We ran PBEsol on rescaled r²SCAN geometries on ZrAl<sub>3</sub> in I4/mmm (D0_23 structure) (remark: not checked against measurements) and found that its bulk Sharvin conductance per unit area in the [010] direction at 300 K is 0.442 ×10¹⁵ S/m².
When Re in P6<sub>3</sub>/mmc is calculated with PBEsol + non-self-consistent spin-orbit coupling on rescaled r²SCAN geometries (remark: not checked against measurements), the bulk Sharvin conductance per unit area in the [10-10] direction at 300 K is 0.974 ×10¹⁵ S/m².
We ran PBEsol on rescaled r²SCAN geometries on Ru2Al3 in I4/mmm (remark: not checked against measurements) and found that its bulk Sharvin conductance per unit area in the [1-10] direction at 300 K is 0.518 ×10¹⁵ S/m².
We ran PBEsol + non-self-consistent spin-orbit coupling on rescaled r²SCAN geometries on HfAl<sub>3</sub> in I4/mmm (D0_22 structure) (remark: not checked against measurements) and found that its bulk Sharvin conductance per unit area in the [001] direction at 300 K is 0.471 ×10¹⁵ S/m².
We ran RPBE on rescaled r²SCAN geometries on TaN in Fm-3m (remark: not checked against measurements) and found that its bulk Sharvin conductance per unit area in the [111] direction at 300 K is 1.66 ×10¹⁵ S/m².